Simulation summary

Q: What does optB88-vdW//r2SCAN+rVV10 give for the reaction HfI4 → HfI3* + I* at a full inhibitor layer of trimethoxy(propyl)silane (bound by Si(nPr)(OMe)3 → SiC6H15O3* + ½ H2; 1.9 per nm²) on clean Ru(0001) surface (1.57 nm² supercell) (remark: not checked against measurements; other bonds change too; the inhibitors move aside, over an unknown barrier)?
A: The energy change of reaction from isolated reactants to adsorbed products is -2.85 eV.

Q: What does rev-vdW-DF2 give for the reaction HCOOH* → CHOH* + O* on Mo(110) precovered with 10.7 F per nm² (1.12 nm² cell) (remark: not checked against measurements; the layer rearranges into a higher form than its reference, and a lower one may exist; the layer has a lower arrangement that the search missed)?
A: The surface reaction energy ΔE, each adsorbate in its own cell is -1.08 eV.

Q: What does optB88-vdW//r2SCAN+rVV10 give for the reaction O-H* + IiPr → O* and (IiPr·H)* (IiPr = 1,3-diisopropylimidazol-2-ylidene) on amorphous SiO2 with a methylated surface, used as a model of SiOCH, having 2.8 Si-CH3 and 1.4 OH per square nanometer (1.45 nm² supercell) (remark: not checked against measurements; one patch of a glass that a learned potential made; the slab may have a lower form)?
A: The energy change of reaction from isolated reactants to adsorbed products is -1.92 eV.